Computed values

## substrate-free HfO2 film 5 cation layers thick, cut parallel to the (-111) plane of the monoclinic P21/c crystal, 4 HF adsorbed on each surface per 44 Å² cell
LDA on r2SCAN+rVV10 geometries results
remark: not checked against measurements; sensitive to the arrangement of H
absolute vacuum-level difference between the two surfaces: 0.00 eV

## unsupported (111) nanosheet of 5 cation layers taken from the cubic P-43m polymorph of ZrO2, 4 H2O adsorbed on each surface per 45 Å² cell
LDA on r2SCAN+rVV10 geometries results
remark: not checked against measurements; the film left that phase as it relaxed, and what it became depends on the search; some molecules are loosely bound and turn easily; sensitive to the arrangement of H
absolute vacuum-level difference between the two surfaces: 0.46 eV

## a free-standing (-101) film of 8 cation layers cut from monoclinic (P21/c) Hf0.5Zr0.5O2, Hf and Zr in alternate planes, with 1 HCl taken up on each face per 35 Å² cell
LDA on r2SCAN+rVV10 geometries results
remark: not checked against measurements; sensitive to the arrangement of H
absolute vacuum-level difference between the two surfaces: 0.00 eV